Computed values

Task: estimate the DFT-PBEsol result for indium bismuth nickel oxide (InBiNi2O6) [#146].
Answer: lowest optical phonon at the zone centre (negative if imaginary) 113.7 cm⁻¹